DFT results

In2H2Te2SO11 (space group C2/c) | r2SCAN+rVV10 | distance between the nearest hydrogen and oxygen atoms: 0.98 Å | distance between the nearest sulfur and oxygen atoms: 1.46 Å | distance between the nearest tellurium and oxygen atoms: 1.85 Å | distance between the nearest indium and oxygen atoms: 2.10 Å
Os4PrB4 (space group P42/n) | DFT-r2SCAN | cell volume per atom: 12.8 Å³ per atom
usovite (Al2MgCaBa2F14) | DFT-r2SCAN | dE_g/dP: 92.9 meV/GPa | computed volumetric deformation potential of the energy gap: -6.75 eV | computed hydrostatic deformation potential of the lowest direct gap (dE/d ln V): -6.75 eV | modulus of hydrostatic compression: 72.7 GPa
ZnAu4Mg2Y (space group R-3m) | DFT-r2SCAN | ρλ along the worst axis: 13.2 ×10⁻¹⁶ Ω m²
PaCs3F8 (space group C2/c) | DFT-r2SCAN | mean Bader atomic volume of cesium: 36.6 Å³ | mean Bader atomic volume of protactinium: 14.3 Å³ | mean Bader atomic volume of fluorine: 16.4 Å³
MnNbB (space group P-62m) | DFT-r2SCAN | cell volume per atom: 11.0 Å³ per atom
C6H4CaN2O5 (space group P21/c) | DFT-HSE06 | computed minimum vertical gap between the valence and conduction bands: 4.15 eV | computed Eg (with SOC): 4.15 eV
Pt6Rh2Ta (space group P42/mnm) | DFT-r2SCAN | wavelength of the dip in R(λ): 530 nm | reflectance at the dip: 59 %
BaCa3Si10O6N12 (space group P1) | DFT-r2SCAN | mean Bader atomic volume of barium: 25.2 Å³ | mean Bader atomic volume of calcium: 12.3 Å³ | mean Bader atomic volume of silicon: 3.1 Å³ | mean Bader atomic volume of oxygen: 16.0 Å³ | mean Bader atomic volume of nitrogen: 16.4 Å³
Pt5PdSb2 (space group Pbam) | DFT-r2SCAN | density of electronic states at εF: 0.47 per eV per atom
Ta5Ge3 (space group I4/mcm) | DFT-r2SCAN | heat of formation: -0.42 eV/atom
RhCo3As4 (space group Pm) | DFT-r2SCAN | ρλ along the worst axis: 38.4 ×10⁻¹⁶ Ω m² | current spin polarisation P: 22 %